First-principles data

r2SCAN+SOC gives Rb2CaCe2Se6 (space group C2/m, no. 12) a valence-band spin splitting Δ_v of 0.00 meV, a coefficient α of the SOC-induced valence-band spin splitting of 0.00 eV Å, a spin splitting of the conduction band of 0.00 meV and a linear spin-splitting coefficient of the conduction band of 0.00 eV Å.
r2SCAN+rVV10 predicts that Rb2NaAgBr4 (space group Imma, no. 74) has a cell volume per atom of 31.3 Å3/atom.
r2SCAN meta-GGA gives YMg2Ru (space group Cmcm) an interband imaginary permittivity ε″ at 3 eV of 13 and an interband imaginary permittivity ε″ at 5 eV of 4.7.
r2SCAN meta-GGA predicts that Nb2RuB2 (space group P4/mbm, no. 127) has an enthalpy of formation of -0.68 eV/atom.
r2SCAN+rVV10 gives C7H6BrCl (space group Pna21, no. 33) a hole effective mass along a of 0.95 m₀ and a hole effective mass along the c axis of 1.3 m₀.
r2SCAN meta-GGA predicts that ZrPdCuIn (space group F-43m, no. 216) has an interband imaginary permittivity ε″ at 0.5 eV of 12, an interband imaginary permittivity ε″ at 0.75 eV of 27, an interband imaginary permittivity ε″ at 1 eV of 32, an interband imaginary permittivity ε″ at 1.25 eV of 28, an interband imaginary permittivity ε″ at 1.5 eV of 23 and an interband imaginary permittivity ε″ at 2 eV of 13.
r2SCAN meta-GGA predicts that La4PdZn (space group F-43m, no. 216) has an interband imaginary permittivity ε″ at 0.5 eV of 103, an interband imaginary permittivity ε″ at 0.75 eV of 75, an interband imaginary permittivity ε″ at 1 eV of 59, an interband imaginary permittivity ε″ at 1.25 eV of 43, an interband imaginary permittivity ε″ at 1.5 eV of 34 and an interband imaginary permittivity ε″ at 2 eV of 19.
r2SCAN+rVV10 gives Sn4Bi (space group P21/c, no. 14) a ratio of absorption cross-section to particle volume for a small sphere suspended in water at wavelengths of 400 to 700 nm of 6.5 μm²/μm³ and a ratio of absorption cross-section to particle volume for a small sphere suspended in water at wavelengths of 700 to 1350 nm of 1.2 μm²/μm³.
r2SCAN+rVV10 predicts that RbBa2USe5 (space group Immm, no. 71) has an effective hole mass parallel to b of 0.44 m₀, a hole effective mass along the c axis of 6.0 m₀ and a hole effective mass along a of 7.3 m₀.
r2SCAN+rVV10 shifted to the HSE06 gap gives NpSn2F8 (space group C2/m, no. 12) a long-wavelength limit of the optical refractive index n_∞ of 1.79, an optical permittivity ε_opt of 3.19, a refractive index n (λ = 589 nm) of 1.82, a long-wavelength birefringence of 0.035, a birefringence (λ = 589 nm) of 0.042 and an Abbe number of 34.
r2SCAN+rVV10 gives Li2Ba2ThS5 (space group C2/m) an average electron effective mass of 0.62 m₀.
r2SCAN meta-GGA predicts that SrAlGe (space group P-6m2) has an enthalpy of formation of -0.56 eV/atom.
r2SCAN meta-GGA gives FeSn2Te2F2 (space group P-4m2, no. 115) an average electron effective mass of 0.72 m₀.
r2SCAN meta-GGA gives TiTa5C4 (space group C2/m, no. 12) a Re ε_r at 633 nm wavelength of 6.0 and an imaginary part of the dielectric function at 633 nm of 21.
r2SCAN meta-GGA gives cesium neodymium tetraphosphate (space group P21/c, no. 14) a nearest-neighbour bond length d(P–O) of 1.48 Å, a nearest-neighbour bond length d(Nd–O) of 2.39 Å and a nearest-neighbour bond length d(Cs–O) of 3.08 Å.
r2SCAN meta-GGA predicts that TiCuZn (space group P-62m, no. 189) has a 450 nm reflectance of 53 %, a 550 nm reflectance of 58 %, a 633 nm reflectance of 60 % and a 650 nm reflectance of 60 %.